Computed values

Compound  Space group  Theory  Average Bader volume of Sm [Å³]  Average Bader volume of Pt [Å³]  Average Bader volume of B [Å³]
SmPt3B  P4mm  DFT-r2SCAN  15.8  19.4  6.7